Simulation summary

1. Pa2AlC2 (protactinium aluminum carbide) in Pnma: r²SCAN ρ_calc 10.41 g/cm^3, formation energy ΔEcp relative to the most competing phases 164 meV atom⁻¹, cohesive energy (E_coh) 6.66 eV/atom, total DOS at the Fermi energy 0.74 per eV per atom
2. zincblende PdH: r2SCAN+rVV10 ρ_calc 9.71 g/cm^3, formation energy ΔEcp relative to the most competing phases -33 meV atom⁻¹, cohesive energy (E_coh) 3.51 eV/atom, total DOS at the Fermi energy 0.22 per eV per atom; vs expt.: PdH (Fm-3m): cohesive energy 3.29 eV per atom
3. Ti3N (titanium nitride) in P6_322: r²SCAN ρ_calc 4.75 g/cm^3, cohesive energy (E_coh) 5.79 eV/atom, total DOS at the Fermi energy 0.347 per eV per atom
4. YB (yttrium boride) in Cmcm: r²SCAN ρ_calc 4.52 g/cm^3, cohesive energy (E_coh) 5.59 eV/atom, total DOS at the Fermi energy 0.463 per eV per atom